First-principles data

Task: estimate the r2SCAN result for the (001) surface of MgFePt6 (space group P4/mmm).
Answer: surface formation energy 2.00 J/m²

Task: estimate the r2SCAN+rVV10 result for the (11-1) face of SnLiSe$_{2}$ (space group Cm).
Answer: surface formation energy 0.42 J/m²

Task: estimate the r2SCAN+rVV10 result for the (021) face of CNS$_{2}$F$_{5}$ (space group P-1).
Answer: surface formation energy 0.11 J/m²

Q: What does r2SCAN give for the (0001) surface of CoIr (space group P-6m2)?
A: The surface formation energy is 2.22 J/m².

Q: What does r2SCAN give for the (120) face of indium oxyhydroxide (space group Pmn2$_{1}$)?
A: The surface formation energy is 1.04 J/m².

Task: estimate the r2SCAN+rVV10 result for the (010) surface of Cs2WSe4 (space group Pnma).
Answer: surface formation energy 0.24 J/m²

Q: What does r2SCAN give for the (10-10) face of Al$_{5}$C$_{3}$N (space group P6$_{3}$mc)?
A: The surface formation energy is 1.63 J/m².

Q: What does r2SCAN+rVV10 give for the (011) face of CsHS$_{2}$O$_{7}$ (space group P-1)?
A: The surface formation energy is 0.24 J/m².

Task: estimate the r2SCAN result for the (10-11) face of Fe$_{6}$LiGe$_{5}$ (space group R-3m).
Answer: surface formation energy 1.30 J/m²

Q: What does r2SCAN give for the (111) face of Co$_{3}$Mn$_{5}$ (space group Cmmm)?
A: The surface formation energy is 2.56 J/m².

Q: What does r2SCAN give for the (010) face of RuYCaSrO$_{6}$ (space group Pc)?
A: The surface formation energy is 1.30 J/m².

Q: What does r2SCAN give for the (110) face of FeSrSbO$_{5}$ (space group C2/c)?
A: The surface formation energy is 1.26 J/m².

Q: What does r2SCAN+rVV10 give for the (110) face of Cd$_{4}$TeSe$_{2}$S (space group I-42m)?
A: The surface formation energy is 0.47 J/m².

Q: What does r2SCAN give for the (11-20) surface of Ca3CoRhO6 (space group R-3c)?
A: The surface formation energy is 1.04 J/m².

Task: estimate the r2SCAN result for the (212) face of Ir$_{2}$MnTa (space group P4/mmm).
Answer: surface formation energy 2.50 J/m²

Task: estimate the r2SCAN result for the (11-22) face of Mn$_{3}$Ta (space group P3m1).
Answer: surface formation energy 2.29 J/m²

Q: What does r2SCAN+rVV10 give for the (101) face of Zn$_{2}$SiO$_{5}$ (space group Imm2)?
A: The surface formation energy is 0.82 J/m².

Task: estimate the r2SCAN result for the (104) face of PdCuS$_{2}$ (space group P4$_{2}$/mmc).
Answer: surface formation energy 0.67 J/m²

Task: estimate the r2SCAN result for the (101) face of MgLi$_{2}$GeTe$_{4}$ (space group I-4) (remark: may be polar).
Answer: surface formation energy 0.37 J/m²

Q: What does r2SCAN give for the (0001) face of ZnMg$_{2}$As$_{2}$ (space group P3m1)?
A: The surface formation energy is 0.66 J/m².

Q: What does r2SCAN give for the (31-1) face of Mo$_{2}$Zr$_{2}$C$_{3}$ (space group C2/m)?
A: The surface formation energy is 1.89 J/m².

Task: estimate the r2SCAN result for the (001) face of Sc$_{4}$CaO$_{6}$ (space group Cmcm).
Answer: surface formation energy 1.21 J/m²

Q: What does r2SCAN give for the (101) face of Pd$_{2}$BaSb$_{2}$ (space group P4/nmm)?
A: The surface formation energy is 0.72 J/m².

Q: What does r2SCAN+rVV10 give for the (102) face of cesium tetrathiomolybdate (space group Pnma)?
A: The surface formation energy is 0.24 J/m².

Task: estimate the r2SCAN result for the (111) surface of Zr8Bi (space group Cmcm) (remark: perhaps lowered by a distortion).
Answer: surface formation energy 1.55 J/m²

Q: What does r2SCAN give for the (11-22) face of Fe$_{3}$MnTa$_{2}$ (space group P6$_{3}$/mmc)?
A: The surface formation energy is 2.79 J/m².

Task: estimate the r2SCAN result for the (100) surface of Ca2PbSiN4 (space group I-42m).
Answer: surface formation energy 0.83 J/m²

Task: estimate the r2SCAN+rVV10 result for the (111) face of TlNaS$_{3}$ (space group Cm).
Answer: surface formation energy 0.33 J/m²

Q: What does r2SCAN give for the (001) face of rubidium sulphide (space group Pnma)?
A: The surface formation energy is 0.25 J/m².

Q: What does r2SCAN+U give for the (211) face of Ni$_{7}$O$_{8}$ (space group Fm-3m)?
A: The surface formation energy is 2.08 J/m².

Q: What does r2SCAN give for the (121) face of AlZrAu$_{2}$ (space group Pmmn)?
A: The surface formation energy is 1.34 J/m².

Q: What does r2SCAN+rVV10 give for the (110) face of thallium gallium diselenide (space group I4/mcm) (remark: may be polar)?
A: The surface formation energy is 0.74 J/m².